Simulation summary

Q: What does hybrid DFT (HSE06) give for an N dangling bond (backed by two Si and one Ga) with added F near the interface of Si3N4 on the polar faces of GaN (1.1 Å into the amorphous Si3N4 from interface 1, the Ga face, (0001), of GaN against Si3N4) (remark: one site in one model; the site was built around H, so may be tight; a lower structure may be missing; the passivant doesn't stay bonded at the defect; the defect moves or rebonds away from this site; not checked against measurements)?
A: The F binding energy (positive if bound) relative to interstitial F 4.7 Å into amorphous Si3N4, Fermi level at mid-gap of GaN is -0.60 eV and the EB for F relative to F_i 4.7 Å into a-Si3N4 (EF at GaN CBM, EB > 0 bound) is -0.65 eV.

Task: estimate the TASK result for the Al2O3/4H-SiC(0001) interface with one nearby Si atom replaced by C (1.0 Å into the 4H-SiC from interface 1, the Si face, (0001), of 4H-SiC against Al2O3, at a site bonded to 3 C + 1 O) (remark: one site in one model; includes a wider rearrangement of the stack; not converged with the cell's size; an unsure charge correction; the same calculation in HSE06 missed its lab check).
Answer: effective Hubbard correlation energy U of the defect at charge -1 -1.97 eV

Task: estimate the DFT (PBEsol) result for Al,W-codoped polar orthorhombic Hf0.5Zr0.5O2 (Pca2₁) with 12.5% Al and 6.25% W on the cation sites (stress-free, one quasi-random Hf13Zr13Al4W2O64 cell, uniform polarization reversal with oxygen crossing the cation planes, through Pbcm) (remark: the same calculation in r2SCAN+rVV10 missed its lab check; real films switch at far lower fields).
Answer: intrinsic coercive field from the maximum slope of the switching path, forward 15.7 MV/cm and ideal coercive field from the steepest point of the switching energy profile, backward 15.3 MV/cm

Q: What does r2SCAN+rVV10 give for BCl3 adsorbed on the clean adatom–rest-atom reconstructed Ge(111)-(2×2) surface (coverage 0.60 per nm², intact) (remark: this method missed its lab check; at best metastable, as a reacted form is lower in r2SCAN+rVV10)?
A: The adsorption energy (negative if bound) is -1.01 eV.